Computed values

Compound; Symmetry; Method; Hill shear modulus [GPa]; Modulus of elasticity (Hill average) [GPa]; Highest zone-center phonon frequency of the computed cell [cm-1]; Energy of mixing ΔE_mix (reference states: TeO₃ and WO₃, both in space group R3̄c) [meV per atom]; Poisson's ratio νH in the Hill approximation; Longitudinal acoustic velocity (polycrystalline average) [km/s]
WTe₃O₁₂; R3̄; MACE-MPA-0 (machine-learned potential); 91.99; 207.3; 865.4; 7.207; 0.127; 5.818